| formula | symmetry | case | theory | remark | result |
|---|---|---|---|---|---|
| gas-phase ion-pair formation e⁻ + ScEt2(NH2) → ScEt(NH2)⁺ (rearranged) + C2H5⁻ + e⁻ | - | - | PBE0-D3(BJ)//ωB97X-D3(BJ) | not checked against measurements | thermodynamic energy threshold E<sub>thr</sub> at 0 K 8.60 eV |
| amorphous La<sub>2</sub>Si<sub>2</sub>O<sub>7</sub> network | - | reaction La-O + HBr → La-Br + H-O of one molecule with one La-O bond, at one 2.41 Å bond chosen for a low-lying TS, where the attacked La has 7 O neighbors and the leaving O has 1 Si and 2 La, at 97° and 121° to the bond | r2SCAN on r2SCAN+rVV10 geometries | the same calculation in r2SCAN+rVV10 missed its lab check on reaction energies; a learned potential made the glass; other bonds change too; the search is unsure in glasses with a metal; the molecule falls apart with no barrier; the attacked bond doesn't fully break | E(product) − E(empty glass) − E(free molecule) -1.01 eV |
| hydroxylated α-Al<sub>2</sub>O<sub>3</sub>(0001) surface with 15.3 bridging OH groups per nm² | - | band of the symmetric Ru-C stretch of CH bonded to two C and Ru (one mode per cell) at the reacting site after the step O-H* + Ru(EtCp)2 → O-Ru(EtCp)* + EtCpH, simulation cell of 1.4 nm² | r2SCAN+rVV10 | the product may have lower forms; less sure, as it couples to atoms that were held | assigned motion's contribution to the vibrational band 57 % |
| HfZrO<sub>4</sub> | Pc | W–vacancy defect pair (W<sub>Hf</sub>–V<sub>Hf</sub>), ferroelectric orthorhombic phase with alternating (001) planes of Hf and Zr, q = -1, S = 1/2, near-C1 symmetry | HSE06 | this charge is never the stable one | integrated spin density summed over all Hf sites -0.01 electrons; integrated spin density summed over all O sites 1.02 electrons; integrated spin density summed over all W sites 0.00 electrons; integrated spin density summed over all Zr sites -0.01 electrons |
| TaN | P-6m2 | free-standing 1.3 nm thick (0001) film, 9 atomic layers, both faces Ta-terminated, with 6.7 O atoms/nm² adsorbed in an ordered layer on the top face, 300 K, current along [1-100] | r2SCAN | not checked against measurements; a slightly lower magnetic state may exist; for the clean film: magnetic here, unlike the bulk, perhaps spuriously; for the clean film: functionals differ widely on its moments; for the clean film: not relaxed again in its lowest spin state; for the clean film: another spin state competes | ballistic conductance ratio G/G<sub>clean</sub> (same crystallographic direction) 1.24 |
| S diffusion along the Σ13 (431)[-111] symmetric tilt grain boundary in fcc Cu | - | - | r2SCAN | this method missed its lab check; may depend on the cell's width | diffusion activation energy along [-111], including any defect formation 1.28 eV; activation energy in the easiest direction minus the bulk value -0.19 eV; lowest grain-boundary diffusion activation energy relative to bulk, including the segregation energy -1.28 eV |
| non-crystalline Ga-Zn oxide of metal composition Ga:Zn = 1:5 | - | Zn atom (bonded to 4 O; 3.91 Å from the defect) at an O vacancy (charge 0; the missing O was bonded to 1 Ga and 3 Zn; nearest metals Zn at 1.5 Å, Zn at 1.6 Å, Zn at 1.6 Å, Ga at 2.6 Å and Zn at 3.2 Å) | LAK on r2SCAN geometries | such values missed their lab check; a learned potential made the glass | ⁶⁷Zn quadrupolar coupling constant C_Q -19.7 MHz |
| GaN | - | Fe–vacancy defect pair (Fe<sub>Ga</sub>–V<sub>N</sub>), spin-polarized, total moment 5 μB at charge state +1 and 4 μB at charge state 0 | HISS | such values missed their lab check | relaxation energy in charge state +1, from the equilibrium geometry of charge state 0 0.56 eV; Huang–Rhys factor in charge state +1, starting from the geometry of charge state 0 12; effective vibrational quantum ħΩ at charge +1 along the generalized coordinate Q between charge states +1 and 0 40 meV; relaxation energy in charge state 0, from the equilibrium geometry of charge state +1 0.56 eV; Huang–Rhys factor in charge state 0, starting from the geometry of charge state +1 13; effective vibrational quantum ħΩ at charge 0 along the generalized coordinate Q between charge states +1 and 0 38 meV |
| HfO<sub>2</sub> | Pca2<sub>1</sub> | Y–vacancy defect pair (Y<sub>Hf</sub>–V<sub>O</sub>), most favourable atomic arrangement for each defect charge | r2SCAN | its two charges lie on unlike sites or axes; not checked against measurements | acceptor ionization energy (0/1-) 3.66 eV; pressure coefficient of the (0/-1) charge transition level with respect to the valence band edge 4 meV/GPa; ∂(E<sub>CBM</sub> − ε(0/-1))/∂P 7 meV/GPa |
| single palladium adatom on a bare NiAl(110) surface | - | - | r2SCAN+rVV10 | this method missed its lab check on barriers | activation energy for adatom hopping along the easiest direction 0.373 eV |
| Zn_4 on clean InP(110) | - | not reacted with the substrate | HSE06+D3(BJ)//r2SCAN+rVV10 | the same calculation in r2SCAN+rVV10 missed its lab check; the heaped form may be barely stable, or a saddle; the flat form isn't level | energy difference between heaped or upright and flat-lying structures (former minus latter) 0.68 eV |
| an SnS-type monolayer of Pb2STe (Pb and S above, Pb and Te below) | - | relaxed from a polar start | PBEsol | not checked against measurements | calculated E<sub>gap</sub> 0.95 eV |
| Ni3Si | Pm-3m | neutral Ni vacancy, rich limits set by the pure elements or spontaneous vacancies, ignoring other compounds | optB86b-vdW on r2SCAN geometries | not checked against measurements | Ni-rich formation energy 1.56 eV; Si-rich formation energy 0.96 eV |
| β-Si3N4 | P63/m | O on N's site next to a vacancy of N, on the N site with 3 Si neighbours at a mean 1.73 Å and the N site with 3 Si neighbours at a mean 1.74 Å, net spin 0 μB at charge +2 and 1 μB at charge +1, in a metastable form at charge +1 | HISS | one charge is never the lowest (negative U); the pair isn't bound at some charges; such values missed their lab check | relaxation energy in charge state +2, from the equilibrium geometry of charge state +1 1.00 eV; Huang–Rhys factor in charge state +2, starting from the geometry of charge state +1 20; effective vibrational quantum ħΩ at charge +2 along the generalized coordinate Q between charge states +2 and +1 44 meV; relaxation energy in charge state +1, from the equilibrium geometry of charge state +2 0.99 eV; Huang–Rhys factor in charge state +1, starting from the geometry of charge state +2 20; effective vibrational quantum ħΩ at charge +1 along the generalized coordinate Q between charge states +2 and +1 42 meV |
| hydroxylated w-ZnO(0001) with a bridging OH coverage of 5.6 nm⁻² | - | C atom (in C2H5; bonded to 3 H and C) of reacted AlEt3 (split into C4H10Al (on O) and C2H5 (on Zn)), surface concentration Γ = 0.92 nm⁻² | r2SCAN ΔSCF on r2SCAN+rVV10 geometries | its lab check passed, but had no case like this; the slab has an unscreened polarization field; the slab's own field lowers the top's lines by roughly 0.2 eV against the substrate's; other products may be lower | C 1s binding energy (referenced to the vacuum level of the adsorbate-free surface, calibrated to one measured line) 287.62 eV |
| gaseous Sc(CH3O)3 | - | - | ωB97X-D3(BJ) | - | μ<sub>tot</sub> 0.02 D |